Task: estimate the HSE06 hybrid DFT result for an interstitial H atom near the interface of a HfO₂ layer on Ge(001) (5.3 Å into the Ge from interface 2, the lower (001) face of Ge against HfO2, bonded to 2 Ge at charge +1, bonded to 1 Ge at charge -1) (remark: one site in one model; a metastable level; this method missed its lab check).
Answer: ε(0/-1) − E_VBM, Ge 0.22 eV, trap depth below the Ge conduction band, 0/-1 transition 0.44 eV, trap energy E_T − E_V for the 0/-1 transition, with respect to the a-HfO₂ valence band 2.08 eV and depth of the (0/-1) defect level below the conduction band edge of amorphous HfO₂ 3.48 eV

Task: estimate the HISS result for an interstitial O atom near the interface of an Al₂O₃ layer on Ge(001) (0.1 Å into the amorphous Al2O3 from interface 2, the lower (001) face of Ge against Al2O3, bonded to 1 Al + 2 Ge at charge 0, bonded to 2 Ge at charge -2) (remark: one site in one model; a metastable level in HSE06; includes a wider rearrangement of the stack; its rebonding leaves an atom further out short of a bond; the defect moves or rebonds away from this site; not converged with the cell's size; the same calculation in HSE06 missed its lab check).
Answer: ε(-1/-2) − E_VBM, Ge 0.69 eV

Q: What does HISS give for a regular Ge-Ge bond with added 2 F near the interface of GeO2 on Ge(001) (1.1 Å into the Ge from interface 1) (remark: one site in one model; a metastable level in HSE06; includes a wider rearrangement of the stack; the same calculation in HSE06 missed its lab check)?
A: The ε(+2/+1) − E_VBM, Ge is 0.07 eV.